Simulation summary

EuScGe (europium scandium germanide) (I4/mmm) / r²SCAN / number of electrons in occupied 5d states per Eu atom 1.5 / centre of gravity of the occupied Eu 5d states with respect to the Fermi energy -2.20 eV / number of electrons in occupied 4f states per Eu atom 6.8 / centre of gravity of the occupied Eu 4f states with respect to the Fermi energy -0.30 eV / number of electrons in occupied 3d states per Sc atom 1.7 / centre of gravity of the occupied Sc 3d states with respect to the Fermi energy -1.52 eV
PdAgAuBi intermetallic (F-43m) / r²SCAN / number of electrons in occupied 4d states per Pd atom 9.5 / centre of gravity of the occupied Pd 4d states with respect to the Fermi energy -2.58 eV / number of electrons in occupied 4d states per Ag atom 9.9 / centre of gravity of the occupied Ag 4d states with respect to the Fermi energy -4.74 eV / number of electrons in occupied 5d states per Au atom 9.7 / centre of gravity of the occupied Au 5d states with respect to the Fermi energy -4.79 eV
Rb3RhF7 (Cm) / r²SCAN / number of electrons in occupied 4p states per Rb atom 6.0 / centroid of the occupied Rb 4p PDOS (E_VBM = 0) -8.60 eV / number of electrons in occupied 4d states per Rh atom 6.6 / centroid of the occupied Rh 4d PDOS (E_VBM = 0) -3.29 eV / number of electrons in occupied 2p states per F atom 5.6 / centroid of the occupied F 2p PDOS (E_VBM = 0) -3.18 eV
Ba3In4Bi4 (Immm) / r2SCAN+rVV10 / number of electrons in occupied 5p states per Ba atom 6.0 / centre of gravity of the occupied Ba 5p states with respect to the Fermi energy -14.17 eV / number of electrons in occupied 5s states per In atom 1.5 / centre of gravity of the occupied In 5s states with respect to the Fermi energy -4.89 eV / number of electrons in occupied 5p states per In atom 1.9 / number of electrons in occupied 6s states per Bi atom 1.8
Y3Rh4Zn (R-3m) / r²SCAN / number of electrons in occupied 4d states per Y atom 2.1 / centre of gravity of the occupied Y 4d states with respect to the Fermi energy -2.67 eV / number of electrons in occupied 4d states per Rh atom 8.5 / centre of gravity of the occupied Rh 4d states with respect to the Fermi energy -2.37 eV / number of electrons in occupied 3d states per Zn atom 10 / centre of gravity of the occupied Zn 3d states with respect to the Fermi energy -7.02 eV
TiNiSi-type YbPdSb / r²SCAN / number of electrons in occupied 5d states per Yb atom 1.9 / number of electrons in occupied 4f states per Yb atom 13.7 / centre of gravity of the occupied Yb 4f states with respect to the Fermi energy -0.27 eV / number of electrons in occupied 4d states per Pd atom 9.3 / centre of gravity of the occupied Pd 4d states with respect to the Fermi energy -3.22 eV / number of electrons in occupied 5s states per Sb atom 1.4
La3ZnSn intermetallic (C2/m) / r²SCAN / number of electrons in occupied 5d states per La atom 2.3 / centre of gravity of the occupied La 5d states with respect to the Fermi energy -1.37 eV / number of electrons in occupied 4f states per La atom 0.1 / centre of gravity of the occupied La 4f states with respect to the Fermi energy -0.95 eV / number of electrons in occupied 3d states per Zn atom 9.9 / centre of gravity of the occupied Zn 3d states with respect to the Fermi energy -7.19 eV
C10H22Cl4N2Pd (P21/c) / r2SCAN+rVV10 / number of electrons in occupied 2p states per N atom 3.6 / centroid of the occupied N 2p PDOS (E_VBM = 0) -7.78 eV / number of electrons in occupied 1s states per H atom 0.7 / centroid of the occupied H 1s PDOS (E_VBM = 0) -5.67 eV / number of electrons in occupied 4d states per Pd atom 8.8 / centroid of the occupied Pd 4d PDOS (E_VBM = 0) -1.30 eV
C5H9ClN6O2 (P21) / r2SCAN+rVV10 / number of electrons in occupied 2p states per N atom 3.4 / centroid of the occupied N 2p PDOS (E_VBM = 0) -5.49 eV / number of electrons in occupied 3p states per Cl atom 5.7 / centroid of the occupied Cl 3p PDOS (E_VBM = 0) -1.03 eV
HgZn3O4 (Pmn21) / r²SCAN / number of electrons in occupied 5d states per Hg atom 9.9 / centroid of the occupied Hg 5d PDOS (E_VBM = 0) -5.44 eV / number of electrons in occupied 3d states per Zn atom 9.9 / centroid of the occupied Zn 3d PDOS (E_VBM = 0) -4.62 eV / number of electrons in occupied 2p states per O atom 5.3 / centroid of the occupied O 2p PDOS (E_VBM = 0) -3.00 eV
BiSc6Te5 (bismuth scandium telluride) (C2/m) / r2SCAN+rVV10 / number of electrons in occupied 5s states per Te atom 1.7 / centre of gravity of the occupied Te 5s states with respect to the Fermi energy -12.95 eV / number of electrons in occupied 5p states per Te atom 4.7 / centre of gravity of the occupied Te 5p states with respect to the Fermi energy -4.64 eV
Sc4Pd3Zn2 intermetallic (C2/m) / r²SCAN / number of electrons in occupied 3d states per Sc atom 1.9 / centre of gravity of the occupied Sc 3d states with respect to the Fermi energy -1.94 eV / number of electrons in occupied 4d states per Pd atom 9.3 / centre of gravity of the occupied Pd 4d states with respect to the Fermi energy -3.55 eV / number of electrons in occupied 3d states per Zn atom 9.9 / centre of gravity of the occupied Zn 3d states with respect to the Fermi energy -7.33 eV
MnPt15In4 (P4/mmm) / r²SCAN / number of electrons in occupied 5p states per In atom 2.1 / centre of gravity of the occupied In 5p states with respect to the Fermi energy -4.75 eV
Mg2Ag3Sn2 (Immm) / r²SCAN / number of electrons in occupied 4d states per Ag atom 9.8 / centre of gravity of the occupied Ag 4d states with respect to the Fermi energy -5.44 eV / number of electrons in occupied 5s states per Sn atom 1.7 / centre of gravity of the occupied Sn 5s states with respect to the Fermi energy -7.38 eV / number of electrons in occupied 5p states per Sn atom 3.4 / centre of gravity of the occupied Sn 5p states with respect to the Fermi energy -2.95 eV
Na3Sr3AlP4 (sodium strontium aluminum phosphide) (P63mc) / r2SCAN+rVV10 / number of electrons in occupied 3p states per Al atom 2.0 / number of electrons in occupied 3p states per P atom 4.7 / centroid of the occupied P 3p PDOS (E_VBM = 0) -1.33 eV
Ba2Pd6InGe (barium palladium indium germanide) (C2/m) / r²SCAN / number of electrons in occupied 5p states per In atom 2.3 / centre of gravity of the occupied In 5p states with respect to the Fermi energy -2.49 eV / number of electrons in occupied 4s states per Ge atom 1.4 / centre of gravity of the occupied Ge 4s states with respect to the Fermi energy -9.27 eV / number of electrons in occupied 4p states per Ge atom 3.0 / centre of gravity of the occupied Ge 4p states with respect to the Fermi energy -3.28 eV
Ag2MnGeS4 (I-42m) / r²SCAN / number of electrons in occupied 4d states per Ag atom 9.8 / centroid of the occupied Ag 4d PDOS (E_VBM = 0) -3.14 eV / number of electrons in occupied 3d states per Mn atom 5.3 / centroid of the occupied Mn 3d PDOS (E_VBM = 0) -2.80 eV / number of electrons in occupied 4s states per Ge atom 1.2 / centroid of the occupied Ge 4s PDOS (E_VBM = 0) -10.57 eV
TiZn6 intermetallic (R-3m) / r²SCAN / number of electrons in occupied 3d states per Ti atom 3.5 / centre of gravity of the occupied Ti 3d states with respect to the Fermi energy -1.57 eV / number of electrons in occupied 3d states per Zn atom 10 / centre of gravity of the occupied Zn 3d states with respect to the Fermi energy -7.54 eV
SnV3O9 (tin vanadium oxide) (Cc) / r2SCAN+U / number of electrons in occupied 5s states per Sn atom 0.5 / centroid of the occupied Sn 5s PDOS (E_VBM = 0) -8.58 eV / number of electrons in occupied 5p states per Sn atom 0.8 / centroid of the occupied Sn 5p PDOS (E_VBM = 0) -6.28 eV / number of electrons in occupied 3d states per V atom 2.9 / centroid of the occupied V 3d PDOS (E_VBM = 0) -5.16 eV
RuPdAs6 (C2/m) / r²SCAN / number of electrons in occupied 4d states per Ru atom 7.4 / centre of gravity of the occupied Ru 4d states with respect to the Fermi energy -2.61 eV / number of electrons in occupied 4d states per Pd atom 9.0 / centre of gravity of the occupied Pd 4d states with respect to the Fermi energy -4.45 eV / number of electrons in occupied 4s states per As atom 1.7 / centre of gravity of the occupied As 4s states with respect to the Fermi energy -11.29 eV
GeTe (Cmcm) / r2SCAN+rVV10 / number of electrons in occupied 4s states per Ge atom 1.9 / centroid of the occupied Ge 4s PDOS (E_VBM = 0) -7.56 eV / number of electrons in occupied 4p states per Ge atom 2.2 / number of electrons in occupied 5s states per Te atom 1.8 / centroid of the occupied Te 5s PDOS (E_VBM = 0) -11.39 eV / number of electrons in occupied 5p states per Te atom 4.1
Ni2Zn3 intermetallic (R-3m) / r²SCAN / number of electrons in occupied 3d states per Ni atom 9.1 / centre of gravity of the occupied Ni 3d states with respect to the Fermi energy -1.65 eV / number of electrons in occupied 3d states per Zn atom 10 / centre of gravity of the occupied Zn 3d states with respect to the Fermi energy -7.50 eV
Rb2GaPuCl6 (rubidium gallium plutonium chloride) (P21/c) / r2SCAN+U / number of electrons in occupied 4p states per Rb atom 6.0 / centroid of the occupied Rb 4p PDOS (E_VBM = 0) -10.14 eV / number of electrons in occupied 4s states per Ga atom 1.9 / centroid of the occupied Ga 4s PDOS (E_VBM = 0) -2.96 eV / number of electrons in occupied 4p states per Ga atom 0.8 / number of electrons in occupied 6d states per Pu atom 1.8
La4CoBiSb (lanthanum cobalt bismuth antimonide) (Cmcm) / r2SCAN+rVV10 / number of electrons in occupied 5d states per La atom 2.2 / centre of gravity of the occupied La 5d states with respect to the Fermi energy -2.16 eV / number of electrons in occupied 4f states per La atom 0.2 / centre of gravity of the occupied La 4f states with respect to the Fermi energy -1.64 eV / number of electrons in occupied 3d states per Co atom 7.9 / centre of gravity of the occupied Co 3d states with respect to the Fermi energy -2.30 eV
Sr2NpPuO6 (strontium neptunium plutonium oxide) (P21/c) / r2SCAN+U / number of electrons in occupied 5f states per Pu atom 4.8 / centroid of the occupied Pu 5f PDOS (E_VBM = 0) -1.82 eV / number of electrons in occupied 2p states per O atom 4.9 / centroid of the occupied O 2p PDOS (E_VBM = 0) -3.21 eV
Zr5NbRu4 intermetallic (P4/mmm) / r²SCAN / number of electrons in occupied 4d states per Zr atom 2.9 / centre of gravity of the occupied Zr 4d states with respect to the Fermi energy -2.57 eV / number of electrons in occupied 4d states per Nb atom 4.3 / centre of gravity of the occupied Nb 4d states with respect to the Fermi energy -1.52 eV / number of electrons in occupied 4d states per Ru atom 7.4 / centre of gravity of the occupied Ru 4d states with respect to the Fermi energy -2.68 eV
LaPt2Zn intermetallic (R-3m) / r²SCAN / number of electrons in occupied 3d states per Zn atom 10 / centre of gravity of the occupied Zn 3d states with respect to the Fermi energy -7.28 eV
CsLaFeZr6Cl18 (P-31c) / r2SCAN+rVV10 / number of electrons in occupied 5p states per Cs atom 6.0 / centroid of the occupied Cs 5p PDOS (E_VBM = 0) -8.62 eV / number of electrons in occupied 5d states per La atom 1.5 / number of electrons in occupied 4f states per La atom 0.2 / centroid of the occupied La 4f PDOS (E_VBM = 0) -3.45 eV / number of electrons in occupied 3d states per Fe atom 6.8
LiPb2SbS4 (Imma) / r²SCAN / number of electrons in occupied 6s states per Pb atom 1.9 / centre of gravity of the occupied Pb 6s states with respect to the Fermi energy -7.63 eV / number of electrons in occupied 6p states per Pb atom 1.5 / number of electrons in occupied 5s states per Sb atom 1.9 / centre of gravity of the occupied Sb 5s states with respect to the Fermi energy -8.79 eV / number of electrons in occupied 5p states per Sb atom 2.3
Ni5Ti(PO4)6 (R3) / r2SCAN+U / number of electrons in occupied 3d states per Ni atom 8.1 / centre of gravity of the occupied Ni 3d states with respect to the Fermi energy -2.85 eV / number of electrons in occupied 3d states per Ti atom 1.9 / centre of gravity of the occupied Ti 3d states with respect to the Fermi energy -4.36 eV / number of electrons in occupied 3p states per P atom 1.0 / centre of gravity of the occupied P 3p states with respect to the Fermi energy -5.36 eV
TaMoFe4 intermetallic (F-43m) / r²SCAN / number of electrons in occupied 5d states per Ta atom 4.0 / centre of gravity of the occupied Ta 5d states with respect to the Fermi energy -2.52 eV / number of electrons in occupied 4d states per Mo atom 5.4 / centre of gravity of the occupied Mo 4d states with respect to the Fermi energy -2.26 eV / number of electrons in occupied 3d states per Fe atom 6.7 / centre of gravity of the occupied Fe 3d states with respect to the Fermi energy -2.73 eV
Ba3Fe2ScO8 (barium iron scandium oxide) (P2/c) / r2SCAN+U / number of electrons in occupied 5p states per Ba atom 5.9 / centre of gravity of the occupied Ba 5p states with respect to the Fermi energy -11.21 eV / number of electrons in occupied 3d states per Fe atom 5.8 / centre of gravity of the occupied Fe 3d states with respect to the Fermi energy -5.12 eV / number of electrons in occupied 3d states per Sc atom 1.2 / centre of gravity of the occupied Sc 3d states with respect to the Fermi energy -3.06 eV